Computed values

MACE-MPA-0 (machine-learned potential) run on Ba4SrMg3Si4 [Pm, monoclinic] finished: Hill-averaged shear modulus GH = 18.70 GPa, modulus of elasticity (Hill average) = 47.97 GPa, highest zone-center phonon frequency of the computed cell = 245.5 1/cm, ΔE_mix vs. Pnma BaSrSi and Pnma BaMgSi = 16.40 meV per atom, Voigt-Reuss-Hill Poisson ratio ν_VRH = 0.283, speed of sound (longitudinal, polycrystalline) = 4.039 km/s
HSE06 run on zircon-type yttrium vanadate, yttrium-site iridium, 1 out of 6 (remark: doubtful: it includes the strain energy of another functional's geometry) finished: substitution energy = 11.2 eV
SevenNet-l3i5 (machine-learned potential) run on Ti3Mo3Ge2Si [P-62m, hexagonal] finished: lowest ω_opt(Γ) (< 0 if imaginary) = 114.9 1/cm
BEEF-vdW run on Y4SiSeS2 [P2/m], Hf substituting for Y (next to 3 S, 1 Se and 2 Si), 1 in 16 (remark: doubtful: it includes the strain energy of another functional's geometry) finished: substitution energy = 1.6 eV
PBEsol run on TiRuFeGe [F-43m, cubic] finished: heat of formation = -0.6 eV atom⁻¹
rVV10 run on AlB2N3 [P63/mcm, hexagonal], 2D sheet, 3-layer-thick film finished: valence band maximum below the vacuum level = 5.4 eV
HSE06 run on Ti2Ir2Au [P4/mbm], Pt substituting for Ir, 1 in 12 (remark: doubtful: it includes the strain energy of another functional's geometry) finished: substitution energy = -0.4 eV
HSEsol+SOC run on Heusler TaNi2Al finished: average DOS within approximately ±0.2 eV of the Fermi level = 0.379 states/eV per atom, mean Fermi velocity ⟨vF⟩ = 5.097 10⁵ m/s
OFR2 run on Ca3ZrPd4 [P4/mmm, tetragonal], zirconium-site niobium, 1 out of 4 finished: average DOS within approximately ±0.4 eV of the Fermi level = 0.491 states/eV per atom
mTASK run on pyrite-type GeN2, germanium-site silver, 1 out of 16 finished: M_tot per cell = 1 μB, highest spin moment of any atom = 0.296 μB
r2SCAN run on FrTe [Pbam, orthorhombic], tellurium-site antimony, 1 out of 16 finished: M_tot per cell = 1.004 μB, highest spin moment of any atom = 0.276 μB
HSE06 run on clinopyroxene NaScGe2O6 (001), 8.0 Å thick film finished: theoretical direct band gap = 3.474 eV
HSE06 run on PtPdAgB (11-20) [R3m, rhombohedral], 4.6 Å thick film finished: vacuum work function = 4.5 eV
r2SCAN run on ScRuRh2B [P4/mmm, tetragonal] finished: average DOS within approximately ±0.4 eV of the Fermi level = 0.550 states/eV per atom
r2SCAN run on Co7Ga [Fm-3m, cubic], gallium-site tin, 1 out of 4 finished: cell parameter a = 7.144 Å, average of the 12 shortest interatomic distances from the doping site = 2.590 Å, per-atom volume change ΔV/V0 = 1.858 %
PBEsol run on BaPtGa (100) [P4/nmm, tetragonal], 11.6 Å thick film finished: average DOS within approximately ±0.2 eV of the Fermi level = 0.686 states/eV per atom
r2SCAN run on YPdGa2 [Cmcm], (010) surface, 10.0 Å film finished: theoretical band-gap energy = 0.0 eV
HISS run on Fe4CoPt3 (100) [I4/mmm, tetragonal], 7.5 Å thick film (remark: doubtful: the cells may be in different spin or electronic states, so their differences needn't come from the stated change) finished: average DOS within approximately ±0.2 eV of the Fermi level = 0.208 states/eV per atom, spin polarization around the Fermi energy = -12.94 %, highest spin moment of any atom = 3.551 μB
PBEsol run on Co7Cu (100) [Imm2, orthorhombic], 3.7 Å thick film (remark: doubtful) finished: spin polarization around the Fermi energy = -70.61 %
LDA run on YHf4Ru5 (110) [P4/mmm, tetragonal], 6.9 Å thick film finished: vacuum work function = 4.2 eV
r2SCAN run on Y3Zn2Ga4 [C2/m, monoclinic] finished: average DOS within approximately ±0.4 eV of the Fermi level = 0.442 states/eV per atom
PBEsol run on Mg2AgAlS4 [I-42m, tetragonal] finished: C13 = 56.58 GPa, C33 = 76.42 GPa, C44 = 26.81 GPa, Voigt-Reuss-Hill Poisson ratio ν_VRH = 0.363, speed of sound (longitudinal, polycrystalline) = 5.499 km/s, isotropic aggregate VS = 2.550 km/s
LDA run on Ba2IrAgN [P4/mmm, tetragonal], nitrogen-site boron, 1 out of 6 finished: average DOS within approximately ±0.4 eV of the Fermi level = 0.414 states/eV per atom
PET-OMat-S (machine-learned potential) run on V6Ge2P [P31m, trigonal], neutral vanadium vacancy (14-fold site), 27 atoms per supercell, pure elements as reference finished: defect formation enthalpy ΔHf = 1.7 eV